With PBE0-D3(BJ), we obtain for gaseous [Mg(Me-amd)2]2 (Me-amd: N,N'-dimethylacetamidinato) a magnitude of the dipole moment of 0.01 D, an orbital energy of the HOMO of -5.11 eV, a calculated frontier orbital energy gap of 4.79 eV, a zero point energy of 1382.1 kJ mol⁻¹, a S⦵(298 K) of 909 J/(mol K) and a harmonic frequency of the mode with the highest IR intensity of 1646 cm⁻¹.

With PBE0-D3(BJ), we obtain for gaseous Y(vinyl)3 a magnitude of the dipole moment of 0.13 D, an orbital energy of the HOMO of -6.74 eV, a calculated frontier orbital energy gap of 5.49 eV, a zero point energy of 316.2 kJ mol⁻¹, a S⦵(298 K) of 429 J/(mol K) and a harmonic frequency of the mode with the highest IR intensity of 2838 cm⁻¹.

Calculations on gaseous Al(OOSi(OSiH3)3)(CH3)2 with ωB97X-D3(BJ) yield a permanent electric dipole moment (μ) of 3.21 D.

With PBE0-D3(BJ), we obtain for gaseous HfCl3(OAc) a magnitude of the dipole moment of 4.63 D, an orbital energy of the HOMO of -9.05 eV, a calculated frontier orbital energy gap of 7.08 eV, a zero point energy of 144.1 kJ mol⁻¹, a S⦵(298 K) of 456 J/(mol K) and a harmonic frequency of the mode with the highest IR intensity of 1519 cm⁻¹.

With scalar-relativistic r2SCAN, we obtain for a two-atom system of uncharged S and Sb in free space (lowest state found, a positive value means Sb is the positive end of the dipole) a dipole moment with the atoms 0.25 Å apart of 3.18 D, a dipole moment with the atoms 0.3 Å apart of 4.11 D, a dipole moment with the atoms 0.35 Å apart of -0.40 D, a dipole moment with the atoms 0.4 Å apart of -2.80 D, a dipole moment with the atoms 0.45 Å apart of -2.76 D and a dipole moment with the atoms 0.5 Å apart of -2.07 D.

With ωB97M-V without VV10//ωB97X-D3(BJ), we obtain for gaseous Al(OEt)3 (name: triethoxoaluminium) a magnitude of the dipole moment of 0.37 D.

Calculations on a two-atom system of uncharged Y and Mo in free space (lowest state found, a positive value means Mo is the positive end of the dipole) with scalar-relativistic r2SCAN yield a dipole moment with the atoms 0.3 Å apart of -1.46 D, a dipole moment with the atoms 0.35 Å apart of 1.64 D, a dipole moment with the atoms 0.4 Å apart of 3.72 D, a dipole moment with the atoms 0.45 Å apart of 0.57 D, a dipole moment with the atoms 0.5 Å apart of 0.61 D and a dipole moment with the atoms 0.6 Å apart of 0.32 D.

With PBE0-D3(BJ), we obtain for gaseous Cu(hfac)(PH3) (hfac: hexafluoroacetylacetonato) a magnitude of the dipole moment of 5.56 D, an orbital energy of the HOMO of -6.98 eV, a calculated frontier orbital energy gap of 4.78 eV, a zero point energy of 247.6 kJ mol⁻¹, a S⦵(298 K) of 563 J/(mol K) and a harmonic frequency of the mode with the highest IR intensity of 1191 cm⁻¹.